First-principles data

At the r2SCAN ΔSCF on r2SCAN+rVV10 geometries level, a surface O atom (bonded to 2 La, and to Zr of the adsorbate; 0.2 Å below the adsorbate-free surface's top heavy atom; one of 2 alike) beside the adsorbed product of the step O-H* + O-Zr(NEtMe)3* → (O)2Zr(NEtMe)2* + HNEtMe (earlier: Zr(NEtMe)4 binds at O-H and loses NEtMe as HNEtMe) on hydroxylated hexagonal La2O3(0001), with 10.0 OH per nm² (coverage 0.83 per nm²) (remark: its lab check passed, but had no case like this; one of several forms of this termination; the surface is metastable, as it has a lower form; the substrate's O line converged slowly; the product may have lower forms) shows an O 1s initial-state shift vs. the substrate line of 0.14 eV.